{"compound": "CHCO* → CH* + CO* on Ir(100)", "method": "optB88-vdW//rev-vdW-DF2", "remark": "the same calculation in rev-vdW-DF2 missed its lab check", "energy barrier for the surface reaction from the adsorbed initial state [eV]": 0.49}
{"compound": "reaction Ru(dmbd)(CO)3* → Ru(CH3C(CH)C(CH2)CH3)(CO)3* + H* on Ru(0001) precovered with 10.1 H per nm²", "system": "1.59 nm² cell, dmbd: 2,3-dimethylbutadiene", "method": "optB88-vdW//rev-vdW-DF2", "remark": "the same calculation in rev-vdW-DF2 missed its lab check on clean surfaces' barriers; a ligand is bound by another atom than usual; the search may have missed a lower arrangement of the layer", "energy barrier for the surface reaction from the adsorbed initial state [eV]": 0.75}
{"compound": "the reaction HCOOH* → COOH* + H* on Mo(110) precovered with 2.3 acac per nm²", "system": "1.75 nm² cell, acac: acetylacetonate", "method": "r2SCAN+rVV10//rev-vdW-DF2", "remark": "the same calculation in rev-vdW-DF2 missed its lab check on clean surfaces' barriers; the layer has a lower arrangement that the search missed; the saddle is mainly another motion than the bond's breaking", "energy barrier for the surface reaction from the adsorbed initial state [eV]": 0.23, "reverse reaction barrier with respect to separately adsorbed products [eV]": 0.96}
{"compound": "reaction Rh(acac)(cod)* → Rh(CH3C(O)CHC(CH2)O)(cod)* + H* on Rh(100)", "system": "acac: acetylacetonate, cod: 1,5-cyclooctadiene", "method": "r2SCAN+rVV10//rev-vdW-DF2", "remark": "the same calculation in rev-vdW-DF2 missed its lab check", "energy barrier for the surface reaction from the adsorbed initial state [eV]": 0.49, "E_a,app (from the gas-phase reactant) [eV]": -3.51}
{"compound": "the reaction Zr(C2H5)Cp2Cl* → Zr(C2H4)Cp2Cl* + H* on Al-terminated D023-ZrAl3(110)", "method": "RPBE//rev-vdW-DF2", "energy barrier for the surface reaction from the adsorbed initial state [eV]": 1.18}
{"compound": "reaction Al(CH3)2I* → Al(CH3)I* + CH3* on Al/Cu-terminated η2-CuAl(001) (axes b < c < a)", "method": "r2SCAN+rVV10//rev-vdW-DF2", "remark": "the same calculation in rev-vdW-DF2 missed its lab check", "energy barrier for the surface reaction from the adsorbed initial state [eV]": 0.28, "E_a,app (from the gas-phase reactant) [eV]": -1.62}
{"compound": "dissociation AlH* → Al* + H* on Al/Ru-terminated RuAl(110)", "method": "rev-vdW-DF2", "remark": "this method missed its lab check", "energy barrier for the surface reaction from the adsorbed initial state [eV]": 0.02}
{"compound": "Al(CH2CHCH2)(CH3)* dissociation to Al(CH2CHCH2)* + CH3* on NiAl(100)-Al", "method": "optB88-vdW//rev-vdW-DF2", "remark": "the same calculation in rev-vdW-DF2 missed its lab check", "energy barrier for the surface reaction from the adsorbed initial state [eV]": 0.49}